Computed values

crystal & space group & system & functional & remark & result \\
\hline
Ag$_4$GeCS$_6$ & Cm & (010) surface, 17.7-Å-thick slab & r²SCAN & doubtful: it includes the strain energy of another functional's geometry & surface energy 0.11 J/m² \\
Sn$_2$Te$_2$SSe & Cm & - & PBE+D3(BJ) & - & mean distance from S to its 3 nearest neighbours 2.665 Å; mean distance from Te to its 3 nearest neighbours 2.948 Å \\
GaS & - & sheet & r²SCAN & - & electron affinity 3.75 eV \\
Sn2S3Te & P3m1 & Sb substituting for Te, 1 in 4 & PBE+D3(BJ) & - & lattice constant a 3.730 Å; lattice constant c 12.41 Å; mean distance from the doped site to its 3 nearest neighbours 2.845 Å; change in volume per atom 1.788 % \\
TiSi$_5$C$_6$ & P3m1 & substitutional B impurity at the C site (B$_{C}$) (site 1 of 6), 5.56% B-doped & PBE & doubtful: the moment doesn't fit the electron count, so bands are partly filled on this k-mesh & net spin moment of the cell 0.840 μB; largest spin moment on one atom 0.091 μB \\
ordered Sb$_2$Se$_{0.5}$Te$_{2.5}$ & C2/m & 2D sheet, 2-layer & rev-vdW-DF2 & - & ionization potential 4.98 eV \\
SnPt$_2$Se$_6$ & C2/m & 2D sheet, 1L & rev-vdW-DF2 & - & ionization potential 5.53 eV \\
ordered W$_{0.5}$Mo$_{0.5}$O$_2$ & Cm & - & PET-MAD-S 1.6+D3(BJ) (machine-learned potential) & - & volume 11.6 Å³ per atom \\